DFT results

According to r²SCAN, CrCo₄Ga₃ in #123 has a density of states within about 0.4 eV of the Fermi level of 0.476 states/eV per atom, a spin polarisation near the Fermi level of 44.54 % and a largest spin moment on one atom of 1.800 μB.
At the PBEsol level, Au(Cu) in TaCo₄Cu in #216 (1/4 substitution) shows a density of states within about 0.4 eV of the Fermi level of 1.270 states/eV per atom, a spin polarisation near the Fermi level of -45.52 %, a net spin moment of the cell of 10.93 μB and a largest spin moment on one atom of 0.802 μB.
At the AM05 level, Y(Zr)⁰ in YZr₂Cu₉ in #166 (periodic cell with 36 atoms) shows a density of states within about 0.4 eV of the Fermi level of 0.720 states/eV per atom.
According to SCAN, Sb₄SeTe₅ in #44 (remark: doubtful: the cells may differ in a second way, such as a distortion that only some of them made, so their differences needn't come from the stated change) has a density of states within about 0.4 eV of the Fermi level of 0.566 states/eV per atom.
At the r²SCAN level, covellite CuS in P63/mmc shows a density of states within about 0.4 eV of the Fermi level of 0.325 states/eV per atom.
According to HSE06, Ta(Rh) in NbRh in #123 (1/16 substitution) has a density of states within about 0.4 eV of the Fermi level of 0.559 states/eV per atom.
According to PBEsol, Sn₅Ge₂Si₅ in #6 (remark: doubtful) has a density of states within about 0.4 eV of the Fermi level of 0.128 states/eV per atom.
At the PBEsol level, Al(B) in ruthenium diboride in #59 (1/16 substitution) shows a density of states within about 0.4 eV of the Fermi level of 0.272 states/eV per atom.
According to r²SCAN, Au₅Cu₇ in #12 has a density of states within about 0.4 eV of the Fermi level of 0.273 states/eV per atom.
According to MGGAC, MgAu6Ag in P-6m2 has a density of states within about 0.4 eV of the Fermi level of 0.280 states/eV per atom.
According to rMS-RPBEl, La5Ir2Sb in Fmmm has a density of states within about 0.4 eV of the Fermi level of 0.885 states/eV per atom.
At the HSE06 level, Sc₂AsTe in #166 shows a density of states within about 0.4 eV of the Fermi level of 0.367 states/eV per atom.